DFT results

HISS run on MgPd5Ag4 intermetallic (P4/mmm), (1 1 0) facet, 4.5-Å-thick slab (remark: doubtful: it includes the strain energy of another functional's geometry) finished: surface energy = 1.09 J/m²